Calculated properties

Crystal  Case  Method  Remark  Result
single Ru adatom on a 2-ML pseudomorphic Cu film on Ru(0001)  -  transition-state theory on RPBE  not checked against measurements; the adatom is metastable, as it's lower once it enters or rearranges the surface; the added element's arrangement is assumed; the prefactor is assumed, and may be tenfold off; only a scale, as the barrier is under 3 kT  per-path rate constant for hopping in the lowest-barrier direction at 100 °C 5.5e+11 s⁻¹; per-path rate constant for hopping in the lowest-barrier direction at 250 °C 1.7e+12 s⁻¹; per-path rate constant for hopping in the lowest-barrier direction at 400 °C 3.2e+12 s⁻¹
chlorine-on-oxygen substitutional defect in amorphous indium-gallium-zinc oxide (In:Ga:Zn molar ratio of 3:2:1)  mean over sites  HSE06 (relaxed in HSE06)  a learned potential made the glass; not checked against measurements  O-vacancy filling reaction energy vs. ½Cl2 (q_empty = 0, q_filled = +1, E_F at CBM, favorable below zero) -1.81 eV; O-vacancy filling reaction energy vs. ½Cl2 (q_empty = +2, q_filled = +1, E_F at CBM, favorable below zero) -1.75 eV
neutral Ge–Si bond hydrolysis in GeHF2–SiH3 (SiGe cluster model) in water  3 further explicit waters, in pure water, associative path  ωB97M-V/SMD//B3LYP-D4  this method missed its lab check; ωB97M-V's barriers for Ge and SiGe are far above those from measured etch rates  Gibbs free energy barrier at 25 °C (largest rise from the reactants or any preceding minimum) 165.8 kJ/mol; common logarithm of the transition-state theory (TST) rate per bond per second in pure water at 25 °C -16.2
gaseous TiCl3(StBu)  name: (tert-butanethiolato)trichlorotitanium  PBE0-D3(BJ)//ωB97X-D3(BJ)  not checked against measurements  IE_v 9.25 eV; vertical first electron affinity 2.19 eV; adiabatic electron affinity 2.62 eV; vertical electron detachment energy of the anion 2.94 eV